Calculated properties

[PET-OMat-S (machine-learned potential)] Fe4IrCoGe2 (P-4m2), Si substituting for Ge, 1 in 8: ΔE_sub = -0.81 eV
[HSE06 hybrid DFT] tetragonal Ti5Si4 (P4_12_12), Zr dopant on a Ti site (ZrTi) (14-fold site), on 1 of 20 sublattice sites (remark: doubtful: it includes the strain energy of another functional's geometry): ΔE_sub = 0.57 eV